First-principles data

| Formula | System | Method | Remark | In–C distance between the reacting atoms in the transition state [Å] | In–Ti distance between the reacting atoms in the transition state [Å] | C–Ti distance between the reacting atoms in the transition state [Å] |
|---|---|---|---|---|---|---|
| clean TiN(100) | reaction InMe3 → InMe2* + Me* (InMe3 = trimethylindium) at a full inhibitor layer of aniline (bound by aniline → C6H6N* + ½ H2; 4.5 per nm²), less one molecule per cell,, 1.78 nm² cell | r²SCAN+rVV10 | its electronic state is in doubt | 2.43 | 3.00 | 2.34 |